Simulation summary

| Formula | Symmetry | Functional | Remark | Result |
|---|---|---|---|---|
| Pb2SSe | R3m | DFT (PBEsol) | - | hole effective mass (harmonic mean over directions) 0.621 mₑ |
| Pb7S6Se | R3m | DFT-LDA | doubtful: it relaxed to a cell whose proportions differ from the given one's by over 8% | effective mass of electrons 0.46 mₑ |